Calculated properties

[transition-state theory on PBEsol with r2SCAN+rVV10's prefactor] isolated Cu adatom on Cu(111) with 0.25 ML of Sn substituted into the surface layer (remark: not checked against measurements; the added element's arrangement is assumed; the prefactor is assumed, and may be tenfold off): Γex per path for adatom exchange with a surface atom at 25 °C = 7.3e-05 s⁻¹, Γex per path for adatom exchange with a surface atom at 100 °C = 0.16 s⁻¹, Γex per path for adatom exchange with a surface atom at 250 °C = 990 s⁻¹, Γex per path for adatom exchange with a surface atom at 400 °C = 130000 s⁻¹
[transition-state theory on RPBE with r2SCAN+rVV10's prefactor] one copper adatom on a 1×1 commensurate silver overlayer two atomic layers thick on W(110) (remark: not checked against measurements; the added element's arrangement is assumed; the prefactor is assumed, and may be tenfold off): Γex per path for adatom exchange with a surface atom at 25 °C = 60000 s⁻¹, Γex per path for adatom exchange with a surface atom at 100 °C = 2.1e+06 s⁻¹, Γex per path for adatom exchange with a surface atom at 250 °C = 1.2e+08 s⁻¹, Γex per path for adatom exchange with a surface atom at 400 °C = 1.2e+09 s⁻¹
[transition-state theory on PBEsol with r2SCAN+rVV10's prefactor] single Ru adatom on the Rh(100) surface (remark: the same calculation in r2SCAN+rVV10 missed its lab check on barriers; functionals disagree on its spin; the prefactor is assumed, and may be tenfold off): Γex per path for adatom exchange with a surface atom at 25 °C = 9.6e-07 s⁻¹, Γex per path for adatom exchange with a surface atom at 100 °C = 0.0049 s⁻¹, Γex per path for adatom exchange with a surface atom at 250 °C = 82 s⁻¹, Γex per path for adatom exchange with a surface atom at 400 °C = 18000 s⁻¹
[transition-state theory on PBEsol with r2SCAN+rVV10's prefactor] isolated Cu adatom on Ta(110) whose top layer contains Ga at a fraction of 1/4 (remark: not checked against measurements; the added element's arrangement is assumed; the prefactor is assumed, and may be tenfold off): Γex per path for adatom exchange with a surface atom at 25 °C = 1.7 s⁻¹, Γex per path for adatom exchange with a surface atom at 100 °C = 510 s⁻¹, Γex per path for adatom exchange with a surface atom at 250 °C = 340000 s⁻¹, Γex per path for adatom exchange with a surface atom at 400 °C = 1.2e+07 s⁻¹
[transition-state theory on RPBE with PBEsol's prefactor] single Rh adatom on the Mo(100) surface (remark: the same calculation in r2SCAN+rVV10 missed its lab check on barriers; probably depends on the cell's size; the prefactor is assumed, and may be tenfold off): Γex per path for adatom exchange with a surface atom at 25 °C = 8.3e-05 s⁻¹, Γex per path for adatom exchange with a surface atom at 100 °C = 0.17 s⁻¹, Γex per path for adatom exchange with a surface atom at 250 °C = 990 s⁻¹, Γex per path for adatom exchange with a surface atom at 400 °C = 120000 s⁻¹
[transition-state theory on RPBE with r2SCAN+rVV10's prefactor] Pt adatom on Pt(100) (remark: the same calculation in r2SCAN+rVV10 missed its lab check on barriers; the prefactor is assumed, and may be tenfold off): Γex per path for adatom exchange with a surface atom at 25 °C = 1.3e+06 s⁻¹, Γex per path for adatom exchange with a surface atom at 100 °C = 2.4e+07 s⁻¹, Γex per path for adatom exchange with a surface atom at 250 °C = 6.2e+08 s⁻¹, Γex per path for adatom exchange with a surface atom at 400 °C = 3.8e+09 s⁻¹
[transition-state theory on PBEsol] a single Co adatom on one layer of pseudomorphic Ni on Ru(0001) (remark: not checked against measurements; it's partly embedded in the top layer; the added element's arrangement is assumed; the prefactor is assumed, and may be tenfold off): Γex per path for adatom exchange with a surface atom at 25 °C = 370000 s⁻¹, Γex per path for adatom exchange with a surface atom at 100 °C = 1e+07 s⁻¹, Γex per path for adatom exchange with a surface atom at 250 °C = 4.2e+08 s⁻¹, Γex per path for adatom exchange with a surface atom at 400 °C = 3.4e+09 s⁻¹
[transition-state theory on PBEsol] isolated Ru adatom on Ti(0001) under 3% biaxial tensile strain (remark: not checked against measurements; the prefactor is assumed, and may be tenfold off): Γex per path for adatom exchange with a surface atom at 25 °C = 0.11 s⁻¹, Γex per path for adatom exchange with a surface atom at 100 °C = 54 s⁻¹, Γex per path for adatom exchange with a surface atom at 250 °C = 62000 s⁻¹, Γex per path for adatom exchange with a surface atom at 400 °C = 3e+06 s⁻¹
[transition-state theory on PBEsol] single Co adatom on the Pd(100) surface (remark: the same calculation in r2SCAN+rVV10 missed its lab check on barriers; the prefactor is assumed, and may be tenfold off): Γex per path for adatom exchange with a surface atom at 25 °C = 390 s⁻¹, Γex per path for adatom exchange with a surface atom at 100 °C = 40000 s⁻¹, Γex per path for adatom exchange with a surface atom at 250 °C = 8e+06 s⁻¹, Γex per path for adatom exchange with a surface atom at 400 °C = 1.5e+08 s⁻¹
[transition-state theory on r2SCAN+rVV10 with RPBE's prefactor] a single Mo adatom on Co(0001) with In in a quarter of its top layer (remark: not checked against measurements; the adatom is metastable, as it's lower once it enters or rearranges the surface; the added element's arrangement is assumed; the prefactor is assumed, and may be tenfold off): Γex per path for adatom exchange with a surface atom at 25 °C = 6e-13 s⁻¹, Γex per path for adatom exchange with a surface atom at 100 °C = 5.1e-08 s⁻¹, Γex per path for adatom exchange with a surface atom at 250 °C = 0.022 s⁻¹, Γex per path for adatom exchange with a surface atom at 400 °C = 29 s⁻¹
[transition-state theory on PBEsol] single Cu adatom on the Ir(110) surface (remark: the same calculation in r2SCAN+rVV10 missed its lab check on barriers; the prefactor is assumed, and may be tenfold off): Γex per path for adatom exchange with a surface atom at 25 °C = 2.3e-12 s⁻¹, Γex per path for adatom exchange with a surface atom at 100 °C = 1.6e-07 s⁻¹, Γex per path for adatom exchange with a surface atom at 250 °C = 0.053 s⁻¹, Γex per path for adatom exchange with a surface atom at 400 °C = 60 s⁻¹